{"formula": "gaseous AsF⁺", "case": "doublet, cation of: arsenic monofluoride", "xc": "ωB97X-D3(BJ)", "As-F distance [Å]": 1.660}